Simulation summary

compound & symmetry & system & functional & remark & result \\
\hline
hafnium & P63/mmc & shear plane (0001), shear direction [2-1-10], remaining stresses zero & DFT (r2SCAN) & - & E_strain at shear strain γ = 19.2% 123.3 meV/atom; E_strain at shear strain γ = 21% 139.5 meV/atom \\
niobium trialuminide & I4/mmm & D0₂₂, [111] uniaxial-stress tension (transverse and shear stresses zero) & DFT (r2SCAN) & past the first instability in r2SCAN & strain energy at 30% tensile strain 531.1 meV/atom \\
molybdenum disulfide & P63/mmc & 2H, uniaxial tensile stress along [10-10] & r2SCAN+rVV10 & - & strain energy at 1% tensile strain 1.2 meV/atom; strain energy at 2.5% tensile strain 7.2 meV/atom; strain energy at 5% tensile strain 27.4 meV/atom; strain energy at 7.5% tensile strain 58.6 meV/atom; strain energy at 10% tensile strain 98.9 meV/atom; strain energy at 12.5% tensile strain 146.9 meV/atom \\
Cu & Fm-3m & ordered alloy with Cr on 1 of 16 Cu sites, neutral Cu15Cr cell of symmetry Im-3m, in tension along [110], other stresses relaxed & DFT (r2SCAN) & - & strain energy at 8.8% tensile strain 23.0 meV/atom; strain energy at 10% tensile strain 26.9 meV/atom \\
TiO2 & P42/mnm & rutile-type structure, in shear on (001) along [010], other stresses relaxed & DFT (r2SCAN) & past the first instability in r2SCAN & E_strain at shear strain γ = 24.5% 250.8 meV/atom; E_strain at shear strain γ = 28% 327.6 meV/atom; E_strain at shear strain γ = 31.5% 421.9 meV/atom; E_strain at shear strain γ = 33.2% 485.9 meV/atom \\
zinc oxide & P63mc & hexagonal wurtzite, stretched by the same strain along both axes in (0001), thickness unconstrained & DFT (r2SCAN) & - & elastic strain energy per atom under a biaxial strain of 0.8% 1.2 meV/atom; elastic strain energy per atom under a biaxial strain of 2% 6.7 meV/atom; elastic strain energy per atom under a biaxial strain of 4% 25.1 meV/atom; elastic strain energy per atom under a biaxial strain of 5% 37.9 meV/atom; elastic strain energy per atom under a biaxial strain of 5.5% 45.0 meV/atom; elastic strain energy per atom under a biaxial strain of 6% 52.3 meV/atom \\
TiN & Fm-3m & ordered alloy with Fe on 1 of 8 Ti sites, neutral Ti7FeN8 cell of symmetry Fm-3m, in tension along [100], other stresses relaxed & DFT (r2SCAN) & - & strain energy at 1% tensile strain 1.5 meV/atom; strain energy at 2.5% tensile strain 8.5 meV/atom; strain energy at 5% tensile strain 30.8 meV/atom; strain energy at 7.5% tensile strain 63.0 meV/atom; strain energy at 10% tensile strain 102.2 meV/atom; strain energy at 12.5% tensile strain 145.6 meV/atom \\
titanium trialuminide & I4/mmm & D0₂₂, shear (001)/[010], all other stress components relaxed & DFT (r2SCAN) & - & E_strain at shear strain γ = 21% 194.1 meV/atom; E_strain at shear strain γ = 22.8% 220.1 meV/atom; E_strain at shear strain γ = 23.6% 232.4 meV/atom; E_strain at shear strain γ = 24.1% 236.8 meV/atom \\
Pt & Fm-3m & in tension along [100], other stresses relaxed & DFT (r2SCAN) & a lower, probably false magnetic state was set aside; past the first instability in r2SCAN & strain energy at 22.5% tensile strain 298.2 meV/atom; strain energy at 25% tensile strain 356.7 meV/atom; strain energy at 27.5% tensile strain 416.0 meV/atom; strain energy at 30% tensile strain 475.5 meV/atom; strain energy at 32.5% tensile strain 534.5 meV/atom; strain energy at 35% tensile strain 592.8 meV/atom \\